Computed values

adsorbed CHCHCCCH on the Si-terminated (011) facet of IrSi (axes chosen so that b < a < c); rev-vdW-DF2 (remark: this method missed its lab check); formation energy relative to CH$_{4}$(g) and H$_{2}$(g): 6.21 eV
adsorbed Ta(NH)Br$_{5}$ on ε-TaN(10$\bar{1}$1) (N termination); rev-vdW-DF2 (remark: this method missed its lab check; some starts fell apart, so it may be short-lived); formation energy w.r.t. Ta(s) + HBr(g) + NH$_{3}$(g) + H$_{2}$(g): -8.60 eV